Computed values

Q: What does LDA give for a nanosheet of NiCoAsI (#156) (2 layers)?
A: The cleavage energy is 0.35 J m-2.

Task: estimate the PBEsol+D3 result for AlGaPAs (#156).
Answer: theoretical largest Eg near the Fermi energy 1.061 eV and theoretical HOMO-LUMO energy gap ΔEHL 1.061 eV

Q: What does PBEsol give for a lead-on-aluminum substitution in AlIn₂N₃ (#156) (1 in 4)?
A: The lattice parameter a is 3.443 Å, the c-axis length is 8.423 Å, the ⟨d⟩ from the doped site to its 4 NNs is 2.280 Å and the relative change in volume per atom is 4.690 %.

Task: estimate the HSE06 result for SiSn (#25).
Answer: theoretical largest Eg near the Fermi energy 0.367 eV and theoretical HOMO-LUMO energy gap ΔEHL 0.367 eV

Q: What does PBE give for Ga₃InSb₄ (#215)?
A: The cell volume per atom is 31.6 Å³/atom.

Q: What does PBEsol give for Si4GeC3 (P-43m) (remark: doubtful)?
A: The near-Fermi-level density of states (DOS, window half-width ≈ 0.4 eV) is 0.128 states/eV per atom.

Q: What does PBEsol give for the Ga₄Ni₃(0 0 1) surface (#12) (4.6 Å film)?
A: The E_vac − EF is 4.53 eV.

Task: estimate the PBE result for a nanosheet of GaS.
Answer: ionization potential 6.27 eV

Task: estimate the LDA result for a nanosheet of YLaTe₆ (#38) (1 layer).
Answer: E_vac − EF 5.23 eV

Task: estimate the PBE result for the MoTiC₂(10-10) surface (#166) (3.5 Å film).
Answer: E_vac − EF 3.85 eV

Q: What does PBE+D3(BJ) give for an arsenic-on-selenium substitution (site 3 of 4) in In₂TeSe (#1) (1 in 8)?
A: The lattice parameter a is 4.273 Å, the lattice parameter b is 6.496 Å, the c-axis length is 16.95 Å, the ⟨d⟩ from the doped site to its 3 NNs is 2.728 Å and the relative change in volume per atom is -2.503 %.

Task: estimate the LDA result for a nanosheet of FeMnCl₄ (#12) (2 layers).
Answer: theoretical VBM–CBM gap 0.00 eV